{"formula": "SnOS", "sg": "P213", "xc": "PBEsol", "cell volume per atom [A^3/atom]": 15.6}
{"formula": "TiPdSi2", "sg": "P21/m", "xc": "PET-MAD-S 1.6 (machine-learned potential)", "cell volume per atom [A^3/atom]": 14.9}